Simulation summary

We ran r2SCAN on Y4SbAsS3 (P-6m2, No. 187) (remark: doubtful: differences from other cells or methods may come from unequal k-meshes, smearings or other settings) and found that its bulk modulus is 67 GPa.